DFT (r2SCAN) predicts that tetragonal antiperovskite AsCr₃N(100) (10.5 Å film) (remark: doubtful: the cells may be in different spin or electronic states, so their differences needn't come from the stated change) has a net moment of 1.20 μB/atom.
DFT (PBEsol) gives CoCuIrRh(11-20) (P3m1) (4.0 Å film) a net moment of 0.61 μB/atom.